First-principles data

## Cs5GeP3 (P-62m)
r2SCAN+rVV10 results
formation energy: -0.42 eV/atom